crystal  symmetry  system  method  result
Sc2MnRu3Si4  C222  -  r2SCAN meta-GGA  calculated band gap 0.00 eV
ZrTaS3Te  P3m1, trigonal  -  rVV10  calculated band gap 0.00 eV
Ge2MnSe4  R-3m, rhombohedral  pressure: 3 GPa  PBEsol+DMFT  max. long-lived d moment (PM state) 3.835 μB; largest instantaneous d-electron local moment 3.968 μB
ordered Hg0.75Mg0.25Se0.25Te0.75  Pmm2, orthorhombic  -  HSE06 hybrid DFT  cell volume per atom 33.4 Å³ per atom